Calculated properties

1. unmodified HfO2(001) in the monoclinic phase, ordered monolayer of the carboxylic acid C11H5F17O2 (R-COOH → RCOO* + H*, R = 1H,1H,2H,2H-perfluorodecyl, H* on a surface anion), packing density 1.9 molecules/nm², 1 per supercell: rev-vdW-DF2 (remark: this kind of calculation missed its lab check; such tilts were far too large; includes a rearrangement of the surface) tail-group tilt (from surface normal) 63 °
2. loss of a C atom from CCHCHCC* to the Al/Co-terminated CoAl(110) surface, leaving CHCHCC* + C*: harmonic transition-state theory on optB88-vdW//rev-vdW-DF2 (remark: the same calculation in rev-vdW-DF2 missed its lab check on barriers) log10 k_fwd (s⁻¹) at 200 °C -5.4, log10 k_fwd (s⁻¹) at 300 °C -2.4, log10 k_fwd (s⁻¹) at 400 °C -0.2, log10 of the reverse rate coefficient in s⁻¹ per surface site at 300 °C, for unit coverages of the reacting species 4.1
3. amorphous InGaZnO4, O atom (bonded to 1 In, 1 Ga and 2 Zn; 3.32 Å from the defect) at interstitial H (charge -1; as a hydroxyl; nearest metals Zn at 2.4 Å, Ga at 2.4 Å, Zn at 2.5 Å, In at 2.7 Å and In at 2.8 Å): LAK on r2SCAN geometries (remark: such values missed their lab check; a learned potential made the glass; metals trap two of the electrons, and in HSE06 such forms are almost never as stable as charge +1) C_Q (e²qQ/h) of ¹⁷O 2.19 MHz
4. gas-phase ligand-exchange TS for MoOCl4 + SiH2Cl2 → MoH(O)Cl3 + SiHCl3, reaction path with spin multiplicity 1: ωB97X-D3(BJ) length of the breaking Mo–Cl bond 2.54 Å, Mayer bond order (MBO) of the Mo–Cl bond being broken 0.62, length of the breaking Si–H bond 1.58 Å, Mayer bond order (MBO) of the Si–H bond being broken 0.50, r(Mo–H) for the bond being formed 1.83 Å, MBO(Mo···H) for the bond being formed 0.40
5. Si-Ge bond breaking by OH⁻(aq) in SiGe modeled as a Si(OH)3-GeH3 cluster, associative pathway, 3 additional explicit waters, etchant concentration 1 mol/L: ωB97M-V/SMD//B3LYP-D4 (remark: this method missed its lab check; the change with temperature is unreliable; ωB97M-V's barriers for Ge and SiGe are far above those from measured etch rates) maximum Gibbs energy rise from the reactants or any minimum to a later transition state at 80 °C 53.2 kJ/mol, log10 k (Eyring, per bond, k in s⁻¹, 80 °C, 1 M etchant) 5.0
6. α-cristobalite SiO2(101) slab with single (Q3) silanols at a coverage of 4.9 nm⁻², O atom (in a molecule with no bond to the surface; bonded to H and C; donating an H bond to O) of intact adsorbed CF3COOH, coverage = 0.61/nm2: PBEsol ΔSCF on r2SCAN+rVV10 geometries (remark: not checked against measurements) O 1s binding energy shift relative to O bonded to H and C in gas-phase CF3COOH -1.25 eV
7. O at the (10-12)[1-210] symmetric tilt grain boundary in hcp Ru, interstitial, 5.84 solute atoms per nm²: LAK + Landauer transport (remark: the same calculation in r2SCAN missed its lab check on pure metals' clean boundaries) additional specific resistance due to the solute 0.22 fΩ m², area-specific resistance 0.769 fΩ m², mean electron reflectance 57.3 %, areal Landauer conductance 0.7455 ×10¹⁵ S/m²
8. amorphous indium-zinc oxide (1:5 In:Zn), In atom (bonded to 6 O; 2.54 Å from the defect) at interstitial H (charge -1; as H on metal; nearest metals Zn at 1.7 Å, Zn at 1.9 Å, In at 2.5 Å, Zn at 2.6 Å and Zn at 2.7 Å): HSE06 on r2SCAN geometries (remark: such values missed their lab check, which had only other elements; a learned potential made the glass; usually not the lowest form at this charge) nuclear quadrupole interaction constant C_Q(¹¹⁵In) 123 MHz